According to DFT-r2SCAN, orthorhombic As₂In₄NP [No. 38] has a density ρ of 5.618 g/cm^3, a mean nearest-neighbour distance of 2.396 Å, an a of 4.078 Å, a b-axis length of 8.190 Å, a c lattice constant of 11.58 Å and an average distance from the In site to the atoms in its nearest-neighbour shell of 2.411 Å.
According to DFT-HSE06, LiGaSSe [I212121] has a volume per atom of 21.6 Å3/atom.
According to DFT-HSE06, tetragonal N₃Y₂Zr [No. 139] (remark: without LO-TO splitting) has a top zone-centre optical mode of 561 cm⁻¹.
According to DFT-HSE06, Y2O2ClBr [P4mm] (on the lattice of La2O2ClBr) has a calculated energy band gap of 5.51 eV.